r2SCAN predicts that substitutional Nb solute on the Ru site at a coherent (10-11) twin boundary in Ru (P63/mmc) (remark: not checked against measurements; the reference site may not be converged) has a segregation energy at the smaller site in the fault plane (negative = bound) of 0.202 eV and an E_seg at the most stable site near the fault, negative for binding of -0.391 eV.